DFT results

Within r2SCAN+U, Zn4MnO5 in P3m1 is found to have a CBM effective mass of 0.24 m₀.
Within r2SCAN+rVV10, tribarium diantimonide (Ba3Sb2) in R-3c is found to have a CBM effective mass of 0.28 m₀.
Cs2Pd3Po4 in Fmmm was studied in r2SCAN+rVV10, where its CBM effective mass equals 0.53 m₀.
CdMnIn4S8 in P-4 was studied in r2SCAN+rVV10, where its CBM effective mass equals 0.26 m₀.
Ag5BiF8 in I-4m2 was studied in r2SCAN, where its CBM effective mass equals 1.50 m₀.
Within r2SCAN+rVV10, NbOIBrCl in C2 is found to have a CBM effective mass of 6.90 m₀.
Within r2SCAN+rVV10, C20H19NO4S in P1 is found to have a CBM effective mass of 5.10 m₀.
C16H16N2 in Cc was studied in r2SCAN+rVV10, where its CBM effective mass equals 2.10 m₀.